Compound  Symmetry  Functional  Result
tetragonal CaTaO3  P4/mbm  r²SCAN  D_calc 7.266 g/cm³; average nearest-neighbor distance 2.109 angstrom; lattice parameter a 5.524 angstrom; lattice parameter c 4.030 angstrom; average distance from the Ca site to its 12 nearest neighbors 2.807 angstrom
tetragonal BaRhCoP2  I-4m2  r²SCAN  D_calc 6.386 g/cm³; average nearest-neighbor distance 2.493 angstrom; lattice parameter a 3.839 angstrom; lattice parameter c 12.74 angstrom; average distance from the Ba site to its 16 nearest neighbors 3.532 angstrom
orthorhombic Sc2Pd2LiAu  Amm2  r²SCAN  D_calc 8.137 g/cm³; average nearest-neighbor distance 2.728 angstrom; lattice parameter a 4.790 angstrom; b-axis length 4.800 angstrom; lattice parameter c 8.994 angstrom; average distance from the Li site to its 10 nearest neighbors 2.878 angstrom
monoclinic CaMgYWO6  Cm  r²SCAN  D_calc 5.758 g/cm³; average nearest-neighbor distance 2.029 angstrom; lattice parameter a 9.483 angstrom; b-axis length 5.812 angstrom; lattice parameter c 5.448 angstrom; angle β between the conventional lattice vectors a and c 123.7 °
NaAgLiRhH6  F-43m  r²SCAN  D_calc 4.605 g/cm³; average nearest-neighbor distance 1.844 angstrom; lattice parameter a 7.087 angstrom; average distance between Na and its 12 nearest neighbours 2.509 angstrom; average distance between Ag and its 12 nearest neighbours 2.509 angstrom
orthorhombic Pb3CdTe3S  Pmmm  r²SCAN  D_calc 7.625 g/cm³; average nearest-neighbor distance 3.028 angstrom; lattice parameter a 4.374 angstrom; b-axis length 6.448 angstrom; lattice parameter c 8.871 angstrom; average distance between S and its 6 nearest neighbours 3.041 angstrom
orthorhombic VRuRhPt  Pmmm  PBEsol  D_calc 13.79 g/cm³; average nearest-neighbor distance 2.651 angstrom; lattice parameter a 3.736 angstrom; b-axis length 3.761 angstrom; lattice parameter c 3.856 angstrom; average distance from the V site to its 12 nearest neighbors 2.676 angstrom
tetragonal CsRbHgGeSe4  I-4  r²SCAN  D_calc 4.955 g/cm³; average nearest-neighbor distance 2.720 angstrom; lattice parameter a 7.970 angstrom; lattice parameter c 8.519 angstrom; average distance between Rb and its 4 nearest neighbours 3.699 angstrom; average distance between Cs and its 4 nearest neighbours 3.483 angstrom